Calculated properties

## CrCu3F8 (space group C2, monoclinic)
r²SCAN+U results
number of 3d electrons per copper atom in filled states: 9.4
centroid of the occupied Cu 3d PDOS (E_F = 0): -3.52 eV
number of 3d electrons per chromium atom in filled states: 3.9
centroid of the occupied Cr 3d PDOS (E_F = 0): -3.83 eV
number of 2p electrons per fluorine atom in filled states: 5.7
centroid of the occupied F 2p PDOS (E_F = 0): -5.69 eV